Simulation summary

Crystal; Space group; System; Theory; Change of the net moment by a vacancy [μB]
Ca2Sn3O8; C2/m; neutral O vacancy; DFT-r2SCAN; 0.00
CuIn3P2Te2; P-4m2; neutral Cu vacancy; r²SCAN+rVV10; 0.00
barium indium phosphide (BaIn₂P₂); P2₁/m, #11; neutral In monovacancy (VIn); r²SCAN+rVV10; 0.00
Hf-Mn-Ir compound HfMnIr₂; P4/mmm, #123; neutral Mn monovacancy (VMn); DFT-r2SCAN; 4.65
In₂AgAsTe₂; I4̄m2, #119; neutral Te monovacancy (VTe); r²SCAN+rVV10; 0.00